First-principles data

- Rh12Ir3Cu [P4/mmm]: r²SCAN D(EF) with spin-orbit interaction 1.16 per eV per atom, cohesive energy per atom with spin-orbit coupling (SOC) 5.38 eV/atom